First-principles data

CH3CHCH2* → CH2CHCH2* + H* on Mo(321) was studied in harmonic transition-state theory on optB88-vdW//rev-vdW-DF2 (remark: the same calculation in rev-vdW-DF2 missed its lab check on barriers), where its log10 of the forward rate constant in s⁻¹ (200 °C) equals 10.0, its log10 of the forward rate constant in s⁻¹ (300 °C) equals 10.5, its log10 of the forward rate constant in s⁻¹ (400 °C) equals 10.9, its log10 of the backward rate constant in s⁻¹ (300 °C, per site at unit coverages) equals 2.5 and its log10 of the reaction probability per collision from the gas (300 °C) equals 0.0. CH2CH* + O* -> CH2C* + OH* on Ru (10-11) was studied in harmonic transition-state theory on rev-vdW-DF2 (remark: this method missed its lab check on barriers), where its log10 of the forward rate constant in s⁻¹ (200 °C, per site at unit coverages) equals 3.0, its log10 of the forward rate constant in s⁻¹ (300 °C, per site at unit coverages) equals 4.9, its log10 of the forward rate constant in s⁻¹ (400 °C, per site at unit coverages) equals 6.2 and its log10 of the backward rate constant in s⁻¹ (300 °C, per site at unit coverages) equals 4.2. Within harmonic transition-state theory on RPBE//rev-vdW-DF2, CH3OH* → CH2OH* + H* on Rh(111) is found to have a log10 of the forward rate constant in s⁻¹ (200 °C) of 4.1, a log10 of the forward rate constant in s⁻¹ (300 °C) of 5.5, a log10 of the forward rate constant in s⁻¹ (400 °C) of 6.5, a log10 of the backward rate constant in s⁻¹ (300 °C, per site at unit coverages) of 6.6 and a log10 of the reaction probability per collision from the gas (300 °C) of -10.7.